First-principles data

According to r2SCAN+U, Tl3VO5 (P4/nmm, tetragonal) has a V/N of 17.6 Å3/atom. According to HSEsol, NaCuGe2Te3 (P63mc, hexagonal) has a calculated bandgap of 1.22 eV. At the DFT (r2SCAN) level, GaGe2Si4As (R3m, rhombohedral) shows a Debye average elastic wave velocity (vm) of 4.33 km s⁻¹, a maximum sound velocity over all directions of 6.89 km s⁻¹, a min. single-crystal sound speed (all directions) of 3.41 km s⁻¹, an acoustic impedance Z (polycrystal) of 25.3 MRayl and a minimum lattice thermal conductivity at 300 K (Cahill model) of 0.91 W m-1 K-1. At the DFT (r2SCAN) level, LiTiNbO5 (I4/m, tetragonal) shows a high-frequency dielectric constant of 4.76, a minimum optical vibrational frequency of -124 1/cm, a frequency of the highest optical mode at the Γ point (LO–TO splitting included) of 1039 1/cm, a largest principal Born effective charge of Nb of 10.15 e and a highest principal index of refraction of 2.25. At the optB86b-vdW level, Po2Te (P-3m1, trigonal) shows a V/N of 35.3 Å3/atom. According to hybrid DFT (HSE06), Ag2BiZn2AlTe2O12 (I41/acd, tetragonal) has a calculated Eg (direct) of 2.75 eV. According to DFT (r2SCAN), BaCeP2 (R-3m, rhombohedral) has a B0 of 62 GPa. At the DFT (r2SCAN) level, the (0001) surface of BaLaNb2O3N3 (R3) shows a surface energy σ of 1.31 J/m².